When a sheet of CaH4ZnO4 (-1% biaxial strain in its plane) is calculated with PBE (remark: doubtful), the hole mass (harmonic mean over directions) is 1.296 m_e.

When ordered SrHf₀.₅Ti₀.₅O₃ (space group Pmm2) (+0.75% uniaxial strain along [100]) is calculated with PBEsol (remark: doubtful), the hole mass (harmonic mean over directions) is 1.305 m_e.

When H2S (space group P42nm) is calculated with LDA+SOC (remark: doubtful), the hole mass (harmonic mean over directions) is 1.258 m_e.

When a 2D sheet of SnSSe (+6% biaxial strain in its plane) is calculated with r²SCAN+D3(BJ), the hole mass (harmonic mean over directions) is 1.782 m_e, the energy relative to the unstrained cell is 70.96 meV/atom and the mean in-plane stress, positive in tension is 4.194 N/m.

When InAl₂P₃ (space group P3m1) (at 8 GPa) is calculated with TASK, the hole mass (harmonic mean over directions) is 0.362 m_e.

We ran PBE on Sr2HfSnO6 (space group P4/m) and found that its hole mass (harmonic mean over directions) is 1.152 m_e, its shear modulus (Hill average) is 91.05 GPa, its Young's modulus (Hill average) is 226.7 GPa, its elastic constant C11 is 244.5 GPa and its elastic constant C12 is 88.03 GPa.

We ran PBE on MgZnSn2O6 (space group R3) (+3% biaxial strain in the (11-20) plane, other dimensions held) (remark: doubtful) and found that its hole mass (harmonic mean over directions) is 2.643 m_e.

When ordered Si₀.₅Ge₂.₅N₄ (space group Pm) (-1% biaxial strain in the (010) plane) is calculated with PBEsol (remark: doubtful), the hole mass (harmonic mean over directions) is 1.716 m_e and the energy relative to the unstrained cell is 3.412 meV/atom.

When TaVMoO₈ (space group Cm) (-4.5% biaxial strain in the (100) plane) is calculated with r2SCAN, the hole mass (harmonic mean over directions) is 2.213 m_e, the energy relative to the unstrained cell is 51.56 meV/atom and the mean in-plane stress, positive in tension is -14.61 GPa.

We ran PBE on LaYGa2O6 (space group R32) (remark: doubtful) and found that its hole mass (harmonic mean over directions) is 1.691 m_e.

When LiBaTiBiO₆ (space group F4̄3m) (at 12 GPa) is calculated with revPBE (remark: doubtful), the hole mass (harmonic mean over directions) is 1.309 m_e.

When SnSi₁₃ (space group R3) is calculated with r2SCAN, the hole mass (harmonic mean over directions) is 0.215 m_e, the shear modulus (Hill average) is 63.94 GPa, the Young's modulus (Hill average) is 155.5 GPa, the elastic constant C11 is 183.7 GPa and the elastic constant C12 is 49.23 GPa.

We ran PBE on ordered Mg₀.₇₅Zn₀.₂₅O (space group Pm3̄m) (+2.25% shear strain between [001] and [110]) (remark: doubtful) and found that its hole mass (harmonic mean over directions) is 0.817 m_e.

We ran rev-vdW-DF2 on α-beryllium chloride (+4.5% uniaxial strain along [001]) and found that its hole mass (harmonic mean over directions) is 2.538 m_e, its energy relative to the unstrained cell is 9.177 meV/atom and its uniaxial stress, positive in tension is 3.152 GPa.

When W₂MoO₉ (space group Cmmm) (-2.25% biaxial strain in the (001) plane, other dimensions held) is calculated with PBEsol (remark: doubtful: the gap is so narrow that the bands may be inverted), the hole mass (harmonic mean over directions) is 1.835 m_e.

When K2CaC2O6 (space group R-3m) is calculated with PBEsol (remark: doubtful), the hole mass (harmonic mean over directions) is 2.189 m_e.

We ran r2SCAN on ordered Hf₀.₅Zr₀.₂₅Ti₀.₂₅O₂ (space group Cm) (at 2 GPa) and found that its hole mass (harmonic mean over directions) is 2.805 m_e.

We ran PBE on HfSiC₂ (space group P6₃mc) (remark: doubtful) and found that its hole mass (harmonic mean over directions) is 1.133 m_e.

We ran PBE+D3(BJ) on KF (space group Fm-3m) (+2% uniaxial strain along [001], other dimensions held) (remark: doubtful) and found that its hole mass (harmonic mean over directions) is 2.828 m_e.

When BaTeF₆ (space group Fdd2) (-2% uniaxial strain along [010]) is calculated with r2SCAN (remark: doubtful), the hole mass (harmonic mean over directions) is 4.533 m_e.

When ordered ScTa₀.₅Nb₀.₅O₄ (space group P2) (+2.25% shear strain between [010] and [100]) is calculated with mBJ (remark: doubtful), the hole mass (harmonic mean over directions) is 3.229 m_e.

When ordered Al₀.₅In₀.₅CuO₂ (space group P3̄m1) is calculated with PBE (remark: doubtful), the hole mass (harmonic mean over directions) is 3.428 m_e.

We ran PBE on delafossite copper tantalum nitride (-3% uniaxial strain along [1-100], other dimensions held) and found that its hole mass (harmonic mean over directions) is 0.322 m_e, its energy relative to the unstrained cell is 13.48 meV/atom and its uniaxial stress, positive in tension is -11.41 GPa.

We ran PBE+D3(BJ) on demicheleite-(Br) (BiSBr) (space group Pnma) (-1% biaxial strain in the (010) plane) and found that its hole mass (harmonic mean over directions) is 0.868 m_e.